Computed values

compound & case & functional & remark & result \\
\hline
amorphous oxide with a metal composition of In:Ga:Zn = 10:1:1 & In atom (neighbours O at 2.03, 2.10, 2.19 and 2.31 Å; H at 1.85 Å; nearest metal Ga at 3.16 Å; 1.85 Å from the defect) at an O vacancy holding one H (charge +1; as H on metal; the missing O was bonded to 4 In; nearest metals In at 2.0 Å, In at 2.3 Å, In at 2.6 Å, In at 2.7 Å and Ga at 3.4 Å) & r2SCAN meta-GGA & such values missed their lab check, which had only other elements; a learned potential made the glass & quadrupole coupling C_Q of ¹¹⁵In -273 MHz; field-gradient asymmetry η 0.37 \\
elementary step CH$_2$CHCHCH$_2$O* + O* → CH$_2$CHCHCHO* + OH* on Rh(111) & - & harmonic transition-state theory on optB88-vdW//rev-vdW-DF2 & the same calculation in rev-vdW-DF2 missed its lab check on barriers; a lower path, on which other bonds change too, may exist; only an estimate, as no saddle converged & log10 of the forward rate constant in s⁻¹ (200 °C, per site at unit coverages) 1.2; log10 of the forward rate constant in s⁻¹ (300 °C, per site at unit coverages) 3.3; log10 of the forward rate constant in s⁻¹ (400 °C, per site at unit coverages) 4.9; log10 of the backward rate constant in s⁻¹ (300 °C, per site at unit coverages) 0.3 \\
α-Si$_3$N$_4$ & $\mathrm{Cr_{Si}}$ center, Wyckoff position 6c, coordinated by 4 N at an average distance of 1.74 Å & HSE06 hybrid DFT & this method missed its lab check on levels & emission width at 300 K (electron capture at charge 0) 0.75 eV \\
hydroxylated monoclinic ZrO$_2$(-111) with 4.5 bridging OH nm⁻² & reaction BuPO3H2* → BuPO3H2 at a full inhibitor layer of butylphosphonic acid (bound by BuPO3H2 + OH* → PC4H10O3* + H2O; 4.5 per nm²), 1.33 nm² supercell & optB88-vdW//r2SCAN+rVV10 & r2SCAN+rVV10 missed its lab check on layers' densities and losses & reaction energy (to the separated products) 2.29 eV \\
WO$_3$(001) (monoclinic, clean surface) & ordered monolayer of the phosphonic acid C2H7O3P (R-PO(OH)2 → RPO3H* + H*, R = ethyl, H* on a surface anion) & r2SCAN+rVV10 on rev-vdW-DF2 geometries & this kind of calculation missed its lab check; at one density or more, protons moved, so the layer isn't quite the equation's product & packing density with the lowest energy per molecule (out of 1.84 and 3.69) 1.84 molecules/nm² \\
freestanding MgO thin film with (110) surfaces and 10 cation layers derived from the Fm-3m rocksalt structure & (2×2) cell, peroxide-type oxygen coverage of 2 added O per 50 Å² on each side & r2SCAN+rVV10 & not checked against measurements & change from the bulk in the spacing between cation layers 1 and 2 (counted from the surface, mean of both faces) 6.6 %; change from the bulk in the spacing between cation layers 2 and 3 (counted from the surface, mean of both faces) 0.1 %; change from the bulk in the spacing between cation layers 3 and 4 (counted from the surface, mean of both faces) 0.3 %; change from the bulk in the spacing between cation layers 4 and 5 (counted from the surface, mean of both faces) 0.0 %; change from the bulk in the spacing between cation layers 5 and 6 (counted from the surface, mean of both faces) 0.2 % \\
H$_3$PO$_4$-promoted aqueous hydrolysis of the B–O bond in the borosilicate glass model cluster BF$_2$–OSi(OH)$_3$ & 1 M etchant, 3 more waters treated explicitly, associative channel & ωB97M-V/SMD//B3LYP-D4 & this method missed its lab check & Gibbs energy barrier at 25 °C (largest rise from the reactants or any minimum reached first, even off the path) 38.4 kJ/mol; log10 of the Eyring rate per bond in s⁻¹ (25 °C, 1 mol/L of etchant) 6.1 \\
amorphous oxide with a metal composition of In:Ga:Zn = 2:1:1 & O atom (neighbours Ga at 1.84 Å (which has 4 O), Zn at 2.19 Å (4 O), In at 2.26 Å (5 O), In at 2.35 Å (5 O); 2.91 Å from the defect) at an O vacancy (charge 0; the missing O was bonded to 2 In, 1 Ga and 1 Zn; nearest metals Ga at 1.7 Å, In at 2.0 Å, In at 2.2 Å, Zn at 2.2 Å and Zn at 3.1 Å) & LAK with a full core hole on r2SCAN geometries & such values missed their lab check; a learned potential made the glass; it may ionize in a larger cell & shift of the onset of the O K-edge absorption (relative to the same atom without the defect) -0.19 eV; shift of the centroid of the O K-edge absorption (relative to the same atom without the defect) 0.15 eV \\